{"formula": "Fe5ZnO8", "sg": "F-43m, #216", "xc": "DFT (PBE)", "largest local magnetic moment (spin contribution) [μ_B]": 3.811}
{"formula": "GdNiAl9", "sg": "P6_3/mmc, #194", "xc": "PBE+U", "largest local magnetic moment (spin contribution) [μ_B]": 6.980}
{"formula": "MnNi3O4", "sg": "P2/m, #10", "case": "ε_biax = +2% in the (001) plane", "xc": "DFT (r2SCAN)", "remark": "doubtful: differences from other cells or methods may come from unequal k-meshes, smearings or other settings", "largest local magnetic moment (spin contribution) [μ_B]": 3.962}
{"formula": "chromium(II) fluoride", "sg": "P2_1/c, #14", "observed": "ordered moment = 3.96 μB (for Cr, 4.2 K)", "xc": "r2SCAN+rVV10", "largest local magnetic moment (spin contribution) [μ_B]": 3.088}
{"formula": "Mo2VSnS8", "sg": "P-6m2, #187", "xc": "HSEsol", "largest local magnetic moment (spin contribution) [μ_B]": 1.076}
{"formula": "K3CrO3", "sg": "I-43m, #217", "xc": "DFT (r2SCAN)", "largest local magnetic moment (spin contribution) [μ_B]": 2.710}
{"formula": "Eu2ZnGa6Pb4", "sg": "I4/mmm, #139", "xc": "PBE+U", "largest local magnetic moment (spin contribution) [μ_B]": 6.750}
{"formula": "Mn4HgGaO7", "sg": "P6_3/mmc, #194", "xc": "PBE+U", "largest local magnetic moment (spin contribution) [μ_B]": 4.590}